the study of a defect in DD-RSH-CAM (in r2SCAN+rVV10's lattice) run on Sr5Bi3N in I4/mcm, tetragonal, Sr interstitial finished: DD-RSH-CAM donor ionization energy = 0.17 eV, depth of the deepest CTL from the closest band edge (DD-RSH-CAM functional) = 0.32 eV
the study of a defect in DD-RSH-CAM (with r2SCAN+rVV10's lattice and size correction) run on ordered Cd0.5Zn0.5Te0.75Se0.25 in C2, monoclinic, vacant Zn site finished: DD-RSH-CAM donor ionization energy = 1.78 eV, acceptor charge transition level (CTL) of the defect above EV in DD-RSH-CAM = 0.57 eV, depth of the deepest CTL from the closest band edge (DD-RSH-CAM functional) = 0.80 eV
the study of a defect in DD-RSH-CAM (with r2SCAN's lattice and size correction) run on dmitryivanovite (CaAl2O4), Mg atom occupying an Al lattice site finished: DD-RSH-CAM donor ionization energy = 5.91 eV, acceptor charge transition level (CTL) of the defect above EV in DD-RSH-CAM = 3.08 eV, depth of the deepest CTL from the closest band edge (DD-RSH-CAM functional) = 3.08 eV
the study of a defect in DD-RSH-CAM (with r2SCAN+rVV10's lattice and size correction) run on In3AsP2 in Cc, monoclinic, antisite As on the In sublattice finished: DD-RSH-CAM donor ionization energy = 0.16 eV, depth of the deepest CTL from the closest band edge (DD-RSH-CAM functional) = 0.45 eV
the study of a defect in DD-RSH-CAM (with r2SCAN's lattice and size correction) run on Ho2ZnS4 in Pnma, orthorhombic, Ca atom occupying a Ho lattice site (remark: 4f levels left out) finished: DD-RSH-CAM donor ionization energy = 2.93 eV, acceptor charge transition level (CTL) of the defect above EV in DD-RSH-CAM = 0.96 eV, depth of the deepest CTL from the closest band edge (DD-RSH-CAM functional) = 0.96 eV
the study of a defect in DD-RSH-CAM (with r2SCAN's lattice and size correction) run on GaN, interstitial F finished: DD-RSH-CAM donor ionization energy = 2.55 eV, acceptor charge transition level (CTL) of the defect above EV in DD-RSH-CAM = 1.08 eV, depth of the deepest CTL from the closest band edge (DD-RSH-CAM functional) = 1.08 eV
the study of a defect in DD-RSH-CAM (with r2SCAN's lattice and size correction) run on CuAu-ordered GaAs0.5P0.5 in P-4m2, tetragonal, interstitial Zn finished: DD-RSH-CAM donor ionization energy = 0.46 eV, depth of the deepest CTL from the closest band edge (DD-RSH-CAM functional) = 0.65 eV
the study of a defect in DD-RSH-CAM (with r2SCAN+rVV10's lattice and size correction) run on InSeS in P21/c, interstitial Li finished: DD-RSH-CAM donor ionization energy = 1.12 eV, acceptor charge transition level (CTL) of the defect above EV in DD-RSH-CAM = 1.36 eV, depth of the deepest CTL from the closest band edge (DD-RSH-CAM functional) = 1.12 eV
a hydrogen-like model (on r2SCAN's band mass) run on cubic In2O3, interstitial Li (remark: a hydrogen-like estimate) finished: DD-RSH-CAM donor ionization energy = 0.03 eV, depth of the deepest CTL from the closest band edge (DD-RSH-CAM functional) = 0.03 eV
the study of a defect in DD-RSH-CAM (with r2SCAN+rVV10's lattice and size correction) run on Ba2CaBi2 in Cmc21, orthorhombic, antisite Bi on the Ba sublattice finished: DD-RSH-CAM donor ionization energy = 0.66 eV, acceptor charge transition level (CTL) of the defect above EV in DD-RSH-CAM = 0.81 eV, depth of the deepest CTL from the closest band edge (DD-RSH-CAM functional) = 0.66 eV
the study of a defect in DD-RSH-CAM (with r2SCAN's lattice and size correction) run on 2H-SiC, interstitial P finished: DD-RSH-CAM donor ionization energy = 1.55 eV, acceptor charge transition level (CTL) of the defect above EV in DD-RSH-CAM = 2.31 eV, depth of the deepest CTL from the closest band edge (DD-RSH-CAM functional) = 1.55 eV
the study of a defect in DD-RSH-CAM (in r2SCAN's lattice) run on beta-Zn2V2O7 in C2/m, Ge on V's site finished: DD-RSH-CAM donor ionization energy = 3.17 eV, acceptor charge transition level (CTL) of the defect above EV in DD-RSH-CAM = 2.04 eV, depth of the deepest CTL from the closest band edge (DD-RSH-CAM functional) = 2.04 eV